[r2SCAN] Hf2GaN (hafnium gallium nitride) (P63/mmc), (10-10)-oriented surface: electron work function = 3.7 eV
[r2SCAN] Ni2ZnSi3 (R3m), (11-20) surface, no spin: electron work function = 4.8 eV
[r2SCAN] YCoSi2 (yttrium cobalt silicide) (Cmcm), (001)-oriented surface, nonmagnetic calculation: electron work function = 4.1 eV
[r2SCAN] Zn3TaN4 (Pmn21), (110) surface: electron work function = 5.6 eV
[r2SCAN] TaMoN2 (tantalum molybdenum nitride) (P63/mmc), (10-12)-oriented surface: electron work function = 4.1 eV
[r2SCAN] intermetallic Ga2Al7(001) (P4/mmm): electron work function = 4.4 eV
[r2SCAN] MgB (magnesium boride) (R-3m), (10-10)-oriented surface, a different cut: electron work function = 3.5 eV
[r2SCAN] Hf3Ta2Si3B (P63/mcm), (10-10) surface: electron work function = 4.8 eV
[r2SCAN] BaCoGa6 (P4/mmm), (110) surface: electron work function = 3.7 eV
[r2SCAN] Zr5N6 (P63/mmc), (11-23) surface: electron work function = 2.8 eV
[r2SCAN] intermetallic TiTaOs2(211) (Fm-3m): electron work function = 4.1 eV
[r2SCAN] Zr4PbO2 (zirconium lead oxide) (P63/mmc), (10-10)-oriented surface: electron work function = 3.5 eV
[r2SCAN] Sc2HfTaRu4 (R-3m), (01-18) surface: electron work function = 4.2 eV
[r2SCAN] Ti3TaNbC4N (Cm), (010) surface: electron work function = 3.5 eV
[r2SCAN] MnCo4Al5 (P4/m), (130) surface: electron work function = 4.7 eV
[PBEsol] Zr5CSb3 (P63/mcm), (21-30) surface: electron work function = 4.2 eV
[r2SCAN] A15 Zr3Au(310): electron work function = 3.6 eV
[r2SCAN] NiPd (R-3m), (0001) surface: electron work function = 4.8 eV
[r2SCAN] Hf4GaSn2N2 (hafnium gallium tin nitride) (P63/mmc), (0001)-oriented surface: electron work function = 5.0 eV
[r2SCAN] AcRh2Si2 (actinium rhodium silicide) (P21/c), (100)-oriented surface: electron work function = 4.4 eV
[r2SCAN] MgSiB2(113) (P42/mmc): electron work function = 3.8 eV
[r2SCAN] intermetallic Ti2RuIr(211) (P4/mmm): electron work function = 4.0 eV
[r2SCAN] LuCo2P2 (lutetium cobalt phosphide) (I4/mmm), (102)-oriented surface: electron work function = 4.2 eV
[r2SCAN] ScTa2N (I4/mmm), (110) surface: electron work function = 4.0 eV